Calculated properties

[LAK on r2SCAN geometries] InGaZnO4 (amorphous), O atom (bonded to 1 In, 1 Ga and 1 Zn; 3.92 Å from the defect) at interstitial H (charge -1; as H on metal; nearest metals Ga at 1.6 Å, Zn at 2.9 Å, Ga at 3.2 Å, In at 3.2 Å and Ga at 3.3 Å) (remark: such values missed their lab check; a learned potential made the glass; usually not the lowest form at this charge): quadrupole coupling C_Q of ¹⁷O = 4.71 MHz
[ωB97M-V/SMD//B3LYP-D4] reaction in which H2O2 in water oxidizes the silicon–germanium bond of the SiGe model cluster SiH(GeH3)2-GeH3, etchant conc. 1 M, single-step oxidation, 3 added explicit H₂O (remark: this method missed its lab check; ωB97M-V's barriers for Ge and SiGe are far above those from measured etch rates): Gibbs energy barrier at 25 °C (largest rise from the reactants or any minimum reached first) = 146.0 kJ/mol, log10 of the Eyring rate per bond in s⁻¹ (25 °C, 1 mol/L of etchant) = -12.8, log10 of the second-order Eyring rate constant per bond in L mol⁻¹ s⁻¹ (25 °C, dilute limit) = -12.8
[r2SCAN+rVV10 with HSE06 band edges] hexagonal cadmium sulphide, Ti_{i}, chemical potentials referenced to the elemental phases (remark: a lower state may be missing; not checked against measurements): formation energy with Fermi level in mid gap = -0.40 eV, most stable charge with Fermi level in mid gap = 2 e
[r2SCAN+rVV10] Hf0.5Zr0.5O2 in the tetragonal P42/nmc phase, lattice-matched to the polar phase's (001) plane under -3% biaxial strain, own minimum-energy orientation, cation disorder from a single Hf16Zr16O64 SQS (remark: this method missed its lab check): mean static permittivity (at fixed strain) = 44.4, static permittivity normal to the film (at fixed strain, with its fourfold axis along the film's normal) = 17.1, lowest principal static permittivity (at fixed strain) = 17.1, middle principal static permittivity (at fixed strain) = 51.1, highest principal static permittivity (at fixed strain) = 64.8
[B2GP-PLYP-D3(BJ)//ωB97X-D3(BJ)] the gas-phase ion-pair formation e⁻ + SnH3(OH) → SnH2(OH)⁺ + H⁻ + e⁻ (remark: not checked against measurements): thermochemical threshold energy at 0 K = 10.00 eV
[r2SCAN on r2SCAN+rVV10 geometries] amorphous phase of ZrO2, one Ne atom, closest guest–host pair Ne···O at 2.07 Å, in one cell's bottleneck, bounded by a ring of 4 Zr plus 4 O and centred 1.56 Å from the nearest atom of the glass without the guest (remark: not checked against measurements; a learned potential made the glass): barrier to permeation (highest point of the easiest path through the glass, relative to the free gas) = 2.71 eV, barrier to diffusion (highest point of the easiest path through the glass, relative to the lowest site) = 2.33 eV
[r2SCAN+rVV10] 4-atom Au nucleus on an Al(111) substrate, energetically best arrangement flat on the substrate: shortest Au-Au distance within the cluster = 2.87 Å, shortest distance to a surface Al atom = 2.49 Å, net Hirshfeld spin moment on the cluster = 0.0 μB, adhesion energy against the free cluster frozen in this shape (positive if bound) = 9.41 eV
[binary-encounter-Bethe (BEB) theory on Hartree-Fock orbitals with an ωB97M-V threshold] gaseous SiH(NSi2H6), name: (disilylamido)hydridosilicon (remark: not checked against measurements): peak total electron-impact ionization cross section = 13.6 Å², electron energy at the peak of the ionization cross section = 62 eV
[DLPNO-CCSD(T)/CBS//B3LYP-D4 plus ωB97M-V/SMD solvation] the aqueous cleavage of the Si-O bond of Si(OSiH3)2(OH)-OSiH3 (a cluster model of SiO2) by OH⁻, 3 further explicit waters, etchant at 1 mol/L, associative path (remark: this method missed its lab check): Gibbs energy barrier at 25 °C (largest rise from the reactants or any minimum reached first) = 80.3 kJ/mol, log10 of the Eyring rate per bond in s⁻¹ (25 °C, 1 mol/L of etchant) = -1.3
[HSE] GaPdLu (space group Pnma), crystal structure from r2SCAN, cell edges b, a, c in order of increasing length: product ρλ of resistivity and mean free path (constant mean free path, along a) = 11.1 ×10⁻¹⁶ Ω m², product ρλ of resistivity and mean free path (constant mean free path, along b) = 12.9 ×10⁻¹⁶ Ω m², product ρλ of resistivity and mean free path (constant mean free path, along c) = 22.1 ×10⁻¹⁶ Ω m², product ρλ of resistivity and mean free path (constant mean free path, from the conductivity's mean over directions) = 14.1 ×10⁻¹⁶ Ω m²
[r2SCAN+rVV10] amorphous phase of Nb2O5, one Ne atom, most stable site in a single supercell, center 2.88 Å from the nearest unperturbed host atom, shortest guest–host distance d(Ne–O) = 2.89 Å, static (remark: a learned potential made the glass): harmonic wavenumber of the guest with the glass held still (highest mode) = 80 cm-1, harmonic wavenumber of the guest with the glass held still (2nd highest mode) = 70 cm-1, harmonic wavenumber of the guest with the glass held still (3rd highest mode) = 50 cm-1
[ωB97X-D3(BJ)] gaseous Hf(NMe2)(OH)⁺, doublet, cation of: (dimethylamido)(hydroxo)hafnium: zero-point energy = 2.604 eV
[B2GP-PLYP-D3(BJ)//ωB97X-D3(BJ)] reaction Fe(C2H4)(CO)4(g) + e⁻ → Fe(CO)4(g) + C2H4⁺(g) + 2e⁻ (remark: not checked against measurements; the double hybrid and the other functionals disagree; a ground state's spin is unsure; spin-contaminated): thermochemical threshold energy at 0 K = 12.87 eV
[PBE0-D3(BJ)//ωB97X-D3(BJ)] intermediate of the gas-phase silylation Pt(CH3)2(cod) + SiH4 → Pt(SiH3)(CH3)(cod) + CH4, singlet, whose only reacting bonds are the old Pt-C and the new Pt-Si; cod: 1,5-cyclooctadiene (remark: not checked against measurements): enthalpy at 298 K relative to the separated reactants = 9.1 kJ/mol
[ωB97M-V//ωB97X-D3(BJ)] the gas-phase dissociation Mo(iPr)F5 → MoF5 + iPr (remark: not checked against measurements): bond dissociation energy at 0 K = 0.98 eV
[transition-state theory on r2SCAN+rVV10] amorphous SiO2 with 4.1 OH per nm², (diisopropylamino)silane adsorbed, 1.45 nm² cell, gas at 10 Pa (remark: not checked against measurements; one patch of a glass that a learned potential made; the reference surface relaxed to a lower form; the slab has a lower form): log10 of the equilibrium fractional coverage by the intact molecule, ignoring reactions (250 °C) = -5.4
[PBE0-D3(BJ) on r2SCAN+rVV10 geometries] amorphous phase of Zn2SiO4, reaction Si-O + HF → Si-F + H-O of one molecule with one Si-O bond, one scissile bond (1.64 Å, chosen for a low TS), attacked Si center bound to 4 O, leaving-group O to 1 Si and 2 Zn at 108° and 125° to the scissile bond (remark: a learned potential made the glass): theoretical gap of the cell at Γ (before the molecule comes) = 4.84 eV, theoretical gap of the cell at Γ (in the product) = 4.87 eV
[a collision-limit estimate on r2SCAN-D4//PBE0-D3(BJ) with Lindemann falloff] gas-phase reaction SiCl3OCH3 → SiCl3O + CH3 (remark: not checked against measurements): log10 of an upper bound on the rate constant in s⁻¹ (300 °C, in 100 Pa of N2) = -15.6
[HSE06 ΔSCF on r2SCAN geometries] amorphous In-Ga-Zn oxide (In:Ga:Zn = 5:1:6), In atom (with a share of the trapped electrons; neighbours O at 2.14, 2.17 and 2.18 Å; nearest metal In at 3.07 Å; 1.49 Å from the defect) at an O vacancy (charge 0; the missing O was bonded to 4 In; nearest metals In at 1.5 Å, In at 2.1 Å, In at 2.2 Å, In at 2.6 Å and Zn at 3.7 Å) (remark: not checked against measurements; a learned potential made the glass): core-level In 3d binding-energy shift (relative to its element's mean in the defect-free film) = -0.38 eV
[optB88-vdW//rev-vdW-DF2] dissociation of adsorbed HCHO into adsorbed HCO and H on Mo/N-terminated β-Mo2N(001) (remark: the same calculation in rev-vdW-DF2 missed its lab check): activation barrier from the adsorbed reactant = 0.42 eV, energy of the transition state relative to the gas-phase reactant = -1.85 eV
[r2SCAN+rVV10 on rescaled rev-vdW-DF2 geometries] Al-terminated RuAl(100) with one Al atom in the surface plane replaced by Cu (remark: the same calculation in rev-vdW-DF2 missed its lab check on pure metals): substitution energy (Cu taken from solid Cu, Al returned to solid Al) = 1.64 eV, segregation energy (from the like site 5.8 Å deep, negative if this site is favored) = -0.86 eV
[r2SCAN on r2SCAN+rVV10 geometries] 180° polarization domain wall on (21-30) in wurtzite-structure Al0.833Sc0.167N, IDB* domain wall, kink-to-kink distance 2½ cells, step carried by the kinks already present, one random site decoration over 216 sites (remark: not checked against measurements): wall energy = 230 mJ/m²
[LDA] t-phase (P42/nmc) ZrO2 with La and Gd dopants on 3.12% and 3.12% of the cation sites and compensating vacancies on 1.56% of the O sublattice, 0 GPa, Zr30LaGdO63 quasirandom supercell, single configuration (remark: the same calculation in r2SCAN+rVV10 missed its lab check): mean static permittivity (at fixed strain) = 38.9, lowest principal static permittivity (at fixed strain) = 23.0, middle principal static permittivity (at fixed strain) = 44.6, highest principal static permittivity (at fixed strain) = 49.2
[r2SCAN+rVV10] polar o-phase (Pca21) HfO2 (111) film with 5 layers of metal ions and vacuum on both sides, polar axis [001], no adsorbates (remark: the same calculation in HSE06 missed its lab check; the k-mesh can miss a band edge): ionisation energy (from the bulk band edge, polarization's positive face) = 6.28 eV, ionisation energy (from the bulk band edge, polarization's negative face) = 8.51 eV